Simulation summary

crystal; space group; case; observed; method; conduction band minimum below the vacuum level [eV]
NaAgH2F4; C2/m; (010) surface, 8.8-Å-thick slab; -; SCAN; 2.87
boron nitride; Fmm2; nanosheet, 3 monolayers; BN (cubic, F-43m): electron affinity = -0.3 eV; r2SCAN; 1.55